* GaW2P in P4mm: HSEsol lowest q = 0 optical phonon frequency ν_opt (minus sign if imaginary) 136.1 1/cm
* Cd4HgTe5 in R3m: DFT-r2SCAN hole eff. mass (directional harmonic avg.) 0.151 m₀